DFT results

When MnFe3Co (space group #8) is calculated with HSEsol, the net moment is 2.70 μB per atom.

When a nickel dopant on a manganese site (3-fold site) in Mn3ZnC2 (space group #194) (substitution level 1/24) is calculated with HSE, the density of states within about 0.4 eV of the Fermi level is 0.282 states/eV per atom, the spin polarisation near the Fermi level is -0.61 %, the net spin moment of the cell is 62.85 μB and the largest spin moment on one atom is 3.102 μB.

When a (010)-oriented Ag2SbS3 surface (space group #44) (11.8 Å thick) is calculated with r2SCAN+SOC (remark: doubtful: it includes the strain energy of another functional's geometry), the surface energy is 0.27 J/m².

When a silver dopant on a zinc site in Sc4Ru2ZnGa (space group #166) (substitution level 1/4) is calculated with MACE-MPA-0 (machine-learned potential), the substitution energy is 0.22 eV.

We ran r²SCAN on Ti6CuAl2 (space group #189) and found that its density is 4.571 g/cm³, its mean distance to the nearest neighbour is 2.646 Å, its lattice constant a is 7.408 Å, its lattice constant c is 3.093 Å and its mean distance from Al to its 9 nearest neighbours is 2.753 Å.

We ran HSE on As substituting for Si (site 2 of 2) in Pt10GeSi4 (space group P-1) (1 in 8) (remark: doubtful: it includes the strain energy of another functional's geometry) and found that its substitution energy is 1.59 eV.

We ran r2SCAN+rVV10 on the neutral oxygen self-interstitial in Y6IrO12 (space group #148) (supercell of 38 atoms) and found that its net spin moment of the cell is 6 μB and its largest spin moment on one atom is 1.385 μB.

We ran r²SCAN on Y3LuZn4P4O4 (space group #6) and found that its mean electron mass is 0.42 electron masses.

We ran GFN1-xTB (tight binding) on a bismuth dopant on a titanium site in ZrTiSe4 (space group #10) (substitution level 1/4) and found that its density of states within about 0.4 eV of the Fermi level is 0.850 states/eV per atom.

When the (010) surface of Ag2SnTe3 (space group Fdd2) (20.3 Å film) is calculated with HSE, the electron affinity is 4.64 eV.

We ran GGA-PBEsol on PdNi2InSb (space group P3m1) and found that its lowest optical phonon at the zone centre (negative if imaginary) is 88.81 cm⁻¹.

When a (101)-oriented Ag2Cu3 surface (space group #129) (11.3 Å thick) is calculated with GGA-PBEsol, the surface energy is 1.50 J/m².